Formula	Functional	Distance to the nearest Cu atom (at its lowest site) [Å]	Height above the clean surface's outermost atom (at its lowest site) [Å]	Bader charge (at its lowest site) [e]	Magnitude of its Hirshfeld spin moment (at its lowest site) [μB]	Energy in the hcp hollow less that in the fcc hollow [eV]
single Au adatom on Cu(111) with both in-plane lattice constants reduced by 1.5%	r2SCAN+rVV10	2.50	2.01	-0.30	0.00	0.014